Computed values

At the r2SCAN+rVV10 level, HfCp2Cl2 adsorbed on bare Cu(111) (intact molecule, surface coverage 1.14 nm^-2) (remark: this method missed its lab check) shows an adsorption energy (negative if bound) of -1.00 eV.

According to ωB97M-V//r2SCAN+rVV10, C₂H₄(ads) on surface-fluorinated monoclinic-phase HfO₂(1̄11) with 18.3 F per 100 Å² (intact molecule, surface coverage 0.76 nm^-2) (remark: not checked against measurements; the surface is metastable, as it has a lower form) has an adsorption energy (negative if bound) of -0.50 eV.

According to vdW-DF2, MoOCl4 adsorbed on Ir(111), with a quarter layer of O in fcc hollows (2×2) (coverage 0.98 per nm², intact) (remark: not checked against measurements; at best metastable, as a reacted form is lower in r2SCAN+rVV10) has an adsorption energy (negative if bound) of -1.17 eV.

According to ωB97M-V//r2SCAN+rVV10, InMe3 adsorbed on fluorinated monoclinic ZrO2(-111), with 18.0 F per nm² (intact molecule, surface coverage 0.75 nm^-2) (remark: not checked against measurements; partly dissociated, with a bond stretched by over 18%; the surface is metastable, as it has a lower form; at best metastable, as a reacted form is lower in r2SCAN+rVV10; a bond of the surface opens) has an adsorption energy (negative if bound) of -0.75 eV.